{"formula": "La3MgIn2", "sg": "P-3m1, no. 164", "xc": "r2SCAN", "Drude plasma frequency [eV]": 2.06, "Fermi-surface rms average of vF [×10⁵ m/s]": 2.61, "resistivity–mean free path product (ρλ) [×10⁻¹⁶ Ω m²]": 36.0, "minimum plasma energy ħω_p [eV]": 2.04, "maximum plasma frequency [eV]": 2.08, "ρλ along the most favorable axis [×10⁻¹⁶ Ω m²]": 30.3}
{"formula": "Mg4Ag2In3", "sg": "P-1, no. 2", "xc": "r2SCAN", "Drude plasma frequency [eV]": 6.82, "Fermi-surface rms average of vF [×10⁵ m/s]": 10.4, "resistivity–mean free path product (ρλ) [×10⁻¹⁶ Ω m²]": 11.8, "minimum plasma energy ħω_p [eV]": 6.19, "maximum plasma frequency [eV]": 7.32, "ρλ along the most favorable axis [×10⁻¹⁶ Ω m²]": 10.7}
{"formula": "TiWC2", "sg": "R-3m, no. 166", "xc": "r2SCAN", "Drude plasma frequency [eV]": 5.69, "Fermi-surface rms average of vF [×10⁵ m/s]": 6.65, "resistivity–mean free path product (ρλ) [×10⁻¹⁶ Ω m²]": 10.3, "minimum plasma energy ħω_p [eV]": 4.96, "maximum plasma frequency [eV]": 6.01, "ρλ along the most favorable axis [×10⁻¹⁶ Ω m²]": 9.23}
{"formula": "CaY2Zn9", "sg": "R-3m, no. 166", "xc": "r2SCAN", "Drude plasma frequency [eV]": 4.84, "Fermi-surface rms average of vF [×10⁵ m/s]": 5.63, "resistivity–mean free path product (ρλ) [×10⁻¹⁶ Ω m²]": 12.9, "minimum plasma energy ħω_p [eV]": 4.44, "maximum plasma frequency [eV]": 5.03, "ρλ along the most favorable axis [×10⁻¹⁶ Ω m²]": 11.9}
{"formula": "V2Ir3Pt3", "sg": "Pm", "xc": "r2SCAN", "Drude plasma frequency [eV]": 3.65, "Fermi-surface rms average of vF [×10⁵ m/s]": 3.26, "resistivity–mean free path product (ρλ) [×10⁻¹⁶ Ω m²]": 13.1, "minimum plasma energy ħω_p [eV]": 3.46, "maximum plasma frequency [eV]": 3.89, "ρλ along the most favorable axis [×10⁻¹⁶ Ω m²]": 11.9}
{"formula": "Sc2MoC3", "sg": "Pbam", "xc": "r2SCAN", "Drude plasma frequency [eV]": 2.66, "Fermi-surface rms average of vF [×10⁵ m/s]": 3.04, "resistivity–mean free path product (ρλ) [×10⁻¹⁶ Ω m²]": 22.9, "minimum plasma energy ħω_p [eV]": 1.70, "maximum plasma frequency [eV]": 3.30, "ρλ along the most favorable axis [×10⁻¹⁶ Ω m²]": 15.4}
{"formula": "Ti3Ta4Nb4", "sg": "C2/m, no. 12", "xc": "r2SCAN", "Drude plasma frequency [eV]": 4.59, "Fermi-surface rms average of vF [×10⁵ m/s]": 3.08, "resistivity–mean free path product (ρλ) [×10⁻¹⁶ Ω m²]": 7.92, "minimum plasma energy ħω_p [eV]": 4.04, "maximum plasma frequency [eV]": 5.26, "ρλ along the most favorable axis [×10⁻¹⁶ Ω m²]": 6.24}
{"formula": "Sc6NiGe2", "sg": "P-62m, no. 189", "xc": "r2SCAN", "Drude plasma frequency [eV]": 2.35, "Fermi-surface rms average of vF [×10⁵ m/s]": 2.51, "resistivity–mean free path product (ρλ) [×10⁻¹⁶ Ω m²]": 26.1, "minimum plasma energy ħω_p [eV]": 1.33, "maximum plasma frequency [eV]": 3.60, "ρλ along the most favorable axis [×10⁻¹⁶ Ω m²]": 12.5}